We ran r2SCAN on FeCoB2 [#26] and found that its ωp is 1.73 eV, its rms band velocity at the Fermi level is 1.72 ×10⁵ m/s, its bulk resistivity × electron mean free path is 29.8 ×10⁻¹⁶ Ω m², its ħω_p,min is 1.00 eV, its largest principal plasma frequency is 2.14 eV and its best-axis ρλ is 19.4 ×10⁻¹⁶ Ω m².

We ran r2SCAN on CaRu4Sn6 [#121] and found that its ωp is 1.01 eV, its rms band velocity at the Fermi level is 1.25 ×10⁵ m/s, its bulk resistivity × electron mean free path is 71.0 ×10⁻¹⁶ Ω m², its ħω_p,min is 0.93 eV, its largest principal plasma frequency is 1.17 eV and its best-axis ρλ is 50.8 ×10⁻¹⁶ Ω m².

When CaPtAl4Ge2 [R-3m] is calculated with r2SCAN, the ωp is 3.84 eV, the rms band velocity at the Fermi level is 6.13 ×10⁵ m/s, the bulk resistivity × electron mean free path is 21.9 ×10⁻¹⁶ Ω m², the ħω_p,min is 3.05 eV, the largest principal plasma frequency is 4.17 eV and the best-axis ρλ is 18.3 ×10⁻¹⁶ Ω m².

We ran r2SCAN on Y2Cu3Si [Pmm2] and found that its ωp is 4.77 eV, its rms band velocity at the Fermi level is 5.26 ×10⁵ m/s, its bulk resistivity × electron mean free path is 12.0 ×10⁻¹⁶ Ω m², its ħω_p,min is 4.03 eV, its largest principal plasma frequency is 5.67 eV and its best-axis ρλ is 8.59 ×10⁻¹⁶ Ω m².

When Ca2YPd3 [Cmmm] is calculated with r2SCAN, the ωp is 4.72 eV, the rms band velocity at the Fermi level is 6.47 ×10⁵ m/s, the bulk resistivity × electron mean free path is 15.7 ×10⁻¹⁶ Ω m², the ħω_p,min is 4.68 eV, the largest principal plasma frequency is 4.76 eV and the best-axis ρλ is 15.1 ×10⁻¹⁶ Ω m².

When CaGd2Cu2Al7 [R-3m] is calculated with r2SCAN, the ωp is 3.56 eV, the rms band velocity at the Fermi level is 5.09 ×10⁵ m/s, the bulk resistivity × electron mean free path is 21.1 ×10⁻¹⁶ Ω m², the ħω_p,min is 2.31 eV, the largest principal plasma frequency is 4.04 eV and the best-axis ρλ is 16.5 ×10⁻¹⁶ Ω m².

When Ca2RuCu3Ge4 [P-4m2] is calculated with r2SCAN, the ωp is 4.67 eV, the rms band velocity at the Fermi level is 5.42 ×10⁵ m/s, the bulk resistivity × electron mean free path is 13.7 ×10⁻¹⁶ Ω m², the ħω_p,min is 2.44 eV, the largest principal plasma frequency is 5.45 eV and the best-axis ρλ is 10.1 ×10⁻¹⁶ Ω m².

When Y5ZrP6 [#12] is calculated with r2SCAN, the ωp is 3.35 eV, the rms band velocity at the Fermi level is 7.41 ×10⁵ m/s, the bulk resistivity × electron mean free path is 33.2 ×10⁻¹⁶ Ω m², the ħω_p,min is 3.24 eV, the largest principal plasma frequency is 3.49 eV and the best-axis ρλ is 30.3 ×10⁻¹⁶ Ω m².